formula & space group & system & theory & calculated bandgap energy [eV] & lab value \\
\hline
ordered ZnS$_{0.5}$Se$_{0.5}$ & Cm & - & MS2 & 2.06 & - \\
CdAlTlTe$_{4}$ & I$\bar{4}$ & - & HSE06@PBE & 1.04 & - \\
BaSrTi2O6 & P4/mmm & P4/mmm order with 33% unlike pairs & DFT-LDA & 1.76 & Ba0.5Sr0.5TiO3 (alloy, Pm-3m): optical gap 3.96 eV (film) \\
BaFCl & P4/nmm & - & GLLB-SC & 9.36 & - \\